Simulation summary

| Crystal | Symmetry | System | Functional | min. optical phonon freq. at Γ (imag. as negative) [1/cm] |
|---|---|---|---|---|
| Nb6Mo5Ni | Immm | - | SevenNet-0 (machine-learned potential) | 54.26 |
| ordered Cs0.75Na0.25O2 | C2/m | - | SevenNet-l3i5 (machine-learned potential) | 37.25 |
| ZnMnGe | P4/nmm | in the unit cell of MgMnGe | PET-OMat-S (machine-learned potential) | 80.07 |
| Y3Si2C2 | I4/mmm | - | PBEsol | 67.02 |